Simulation summary

crystal; space group; system; method; remark; result
HfSe; P-6m2; -; DFT-PBEsol; -; cell volume per atom 18.8 Å3/atom
orthorhombic ordered Li0.5Na0.5NbO3; Pmm2; -; MACE-MPA-0 (machine-learned potential); -; heat of formation -2.59 eV per atom
monoclinic Mg2Cd3ZnO6; C2; -; DFT-r2SCAN; -; cell volume per atom 17.0 Å3/atom
monoclinic Mg6S5Se; C2/m; -; DFT-PBEsol; doubtful; conduction-band effective mass 0.33 m₀
MgS2O6; R3; -; optB88-vdW; -; lowest Γ-point phonon frequency excluding acoustic modes (imaginary reported as negative) 125.7 cm⁻¹
orthorhombic Hg2ZnSe3; Imm2; -; mBJ; -; theoretical Eg 0.73 eV
CaPt5; P6/mmm; -; PBEsol+SOC; -; mean density of states in a window of roughly ±0.2 eV centred on EF 0.613 states/eV per atom
Ca3GeO; Imma; -; SevenNet-0 (machine-learned potential); -; maximum zone-centre phonon frequency ω_max of the modelled cell 337.3 cm⁻¹
monoclinic CaTlSbI4Br2; C2; -; CAM-B3LYP; -; theoretical Eg 5.24 eV
rhombohedral Pb3Zn2Se5; R3m; +2% (0001) biaxial strain, out-of-plane dimension fixed; rVV10; -; lowest Γ-point phonon frequency excluding acoustic modes (imaginary reported as negative) 18.62 cm⁻¹
cubic Ba2TlTaO6; Fm-3m; -; DFT (LDA); doubtful: it includes the strain energy of another functional's geometry; heat of formation -2.76 eV per atom
CsGaPH; P3m1; -; DFT-PBEsol; -; "harmonic mean of the directional hole effective masses 0.493 m₀; Hill shear modulus 25.15 GPa; VRH-averaged elastic modulus E 62.02 GPa; stiffness matrix element C11 91.12 GPa; stiffness matrix element C12 23.90 GPa"
beta-V2O5; P21/m; +1.2% biaxial strain in the (001) plane; PET-OMAD-S+D3(BJ) (machine-learned potential); -; lowest Γ-point phonon frequency excluding acoustic modes (imaginary reported as negative) 93.54 cm⁻¹
hexagonal NaBC; P63/mmc; -; HSEsol; -; theoretical Eg 1.64 eV
trigonal MgLaPt2Al2; P-3m1; -; DFT-HSE06; doubtful: it includes the strain energy of another functional's geometry; heat of formation -1.08 eV per atom
monoclinic Nb6W; C2/m; -; DFT-r2SCAN; -; "volumetric mass density 9.960 g/cm³; mean NN distance 2.807 angstrom; a-axis lattice constant 10.40 angstrom; cell length b 3.269 angstrom; lattice constant c 7.348 angstrom; conventional unit cell angle β 98.18 °"
K2ScRuO6; Amm2; on the lattice of K2TiRuO6; DFT-r2SCAN; -; "mean density of states in a window of roughly ±0.2 eV centred on EF 0.367 states/eV per atom; spin polarization near EF 75.36 %; largest on-site spin moment 0.504 Bohr magnetons"
orthorhombic Mn3WB8; Fmmm; -; optB88-vdW; -; theoretical Eg 0.00 eV
tetragonal RuSi2; P4/mmm; -; DFT-PBEsol; -; cell volume per atom 14.2 Å3/atom
trigonal CaScCu2Al2; P-3m1; -; HSE12; -; "stiffness matrix element C33 95.03 GPa; stiffness matrix element C44 29.70 GPa; Poisson's ratio νH in the Hill approximation 0.216; longitudinal sound velocity vl (polycrystalline) 5.641 km/s; shear sound speed (polycrystalline) 3.393 km/s; Debye temperature from elastic constants 414.4 K"
rhombohedral MgAl2SnO6; R3; biaxially strained by +0.5% in the (0001) plane; DFT-r2SCAN; -; "strain energy 0.733 meV/atom; average in-plane normal stress (+ tensile, − compressive) 2.406 GPa"
rhombohedral ordered ZnS0.4Se0.4Te0.2; R3m; -; PET-MAD-S 1.6 (machine-learned potential); -; cell volume per atom 22.5 Å3/atom
Sn7Si; R3m; +1.5% biaxial strain in the (11-20) plane; GFN1-xTB (tight binding); -; lowest Γ-point phonon frequency excluding acoustic modes (imaginary reported as negative) 24.73 cm⁻¹
hexagonal SrNi; P63/mmc; -; DFT-HSE06; -; "stiffness matrix element C44 19.39 GPa; Poisson's ratio νH in the Hill approximation 0.288; longitudinal sound velocity vl (polycrystalline) 3.745 km/s; shear sound speed (polycrystalline) 2.044 km/s; Debye temperature from elastic constants 231.7 K"